DFT results

| compound | symmetry | method | remark | formation energy from the elements [eV per atom] |
|---|---|---|---|---|
| As2GeS2Te2 | Cm, no. 8 | MACE-MPA-0 (machine-learned potential) | - | 0.0 |
| Fe2Ge2O5 | P-3m1, no. 164 | DFT-LDA | doubtful: it includes the strain energy of another functional's geometry | -1.1 |
| Br2Cl4Cs2PbSn | I4/mmm, no. 139 | rev-vdW-DF2 | - | -1.6 |
| Al3N4Y | Cmmm, no. 65 | DFT (PBE) | - | -1.1 |
| HgMnSeTe | P3m1, no. 156 | DFT-LDA | not the ground state; doubtful: it includes the strain energy of another functional's geometry | 0.1 |
| Br2NbP2Sb | P-6m2, no. 187 | PBE+D3(BJ) | - | 0.0 |
| SeTe2Zn3 | Cmc21, no. 36 | PBE+D3 | - | -0.4 |
| PtPdAuCd | P2/m | SCAN | doubtful: it includes the strain energy of another functional's geometry | -0.2 |